Crystal & Symmetry & Functional & Computed smallest valence-to-conduction band gap at the same k-point [eV] \\
\hline
SrSiVSbO8 & P3 & LC-ωPBE & 10.32 \\